Calculated properties

Task: estimate the DFT (r2SCAN) result for Na4WSe4S in P212121.
Answer: ΔHf -1.0 eV atom⁻¹

Q: What does DFT (r2SCAN) give for a (20-1)-oriented surface of barium technetium oxide (Ba2Tc3O8) in Cmmm?
A: The specific surface energy is 1.1 J m⁻².

Q: What does DFT (r2SCAN) give for MnZr2S4 in Fd-3m?
A: The ρ_calc is 4.11 g/cm³, the decomposition energy ΔEd (compound minus competing phases) is 57 meV per atom, the atomisation energy per atom is 5.37 eV atom⁻¹ and the Fermi-level density of states is 0.54 per eV per atom.

Q: What does DFT (r2SCAN) give for a (001)-oriented surface of bismuth hafnium tantalum oxide (BiHfTaO6) in Pna21?
A: The specific surface energy is 1.0 J m⁻².

Task: estimate the DFT (r2SCAN) result for KCu2H3S2O10 in C2/m.
Answer: cell volume per atom 11 Å³/atom

Q: What does DFT (r2SCAN) give for uranium nitride (U3N5) in Cmcm?
A: The ρ_calc is 9.65 g/cm³, the decomposition energy ΔEd (compound minus competing phases) is 109 meV per atom and the atomisation energy per atom is 6.60 eV atom⁻¹.

Q: What does DFT (r2SCAN) give for Bi2MnHfS6 in C2/m?
A: The maximum local magnetic moment is 4.27 Bohr magnetons, the magnetization is 0.00 T and the E(lowest non-FM order) − E(FM) is -13 meV per magnetic atom.

Q: What does DFT (r2SCAN) give for HgTeS3 in Cc?
A: The ΔHf is 0.0 eV atom⁻¹.

Task: estimate the r2SCAN with spin-orbit coupling in second variation result for VOI in Pmmn (remark: hardly tested for such a crystal).
Answer: orbital moment mL of the most magnetic atom calculated with r²SCAN -0.025 Bohr magnetons

Task: estimate the DFT (r2SCAN) result for MnIr3 intermetallic in Pm-3m.
Answer: G 163 GPa and Young modulus 410 GPa

Q: What does DFT (r2SCAN) give for Be2BCN in Pmmn?
A: The ΔHf is -0.5 eV atom⁻¹.

Task: estimate the DFT (r2SCAN) result for NaLiCuOF2 in P-1.
Answer: calculated smallest valence-to-conduction band separation at the same k-point 0.48 eV

Task: estimate the r2SCAN+rVV10 result for ScVAsSe2 in R-3m.
Answer: cell volume per atom 21 Å³/atom

Q: What does DFT (r2SCAN) give for MgNi2Pd9Te2 in P4/mmm?
A: The ρ_calc is 9.76 g/cm³, the decomposition energy ΔEd (compound minus competing phases) is 48 meV per atom, the atomisation energy per atom is 4.02 eV atom⁻¹ and the Fermi-level density of states is 0.33 per eV per atom.

Q: What does r2SCAN+rVV10 give for cobalt nickel copper arsenide (Co2NiCu3As3) in C2/m?
A: The maximum local magnetic moment is 1.39 Bohr magnetons, the magnetization is 0.00 T, the magnitude of the spin polarisation P at the Fermi energy is 0.00 % and the E(lowest non-FM order) − E(FM) is -13 meV per magnetic atom.

Task: estimate the PBEsol+DMFT at 600 K with a fixed double counting result for YFeSiH in P4/nmm (double counting: fixed, bands: pbesol, kelvin: 600).
Answer: DMFT magnetic-ion character of the band-edge states (lesser of the two edge values, 0 if there is no gap or a broad band defines it) 0.00 %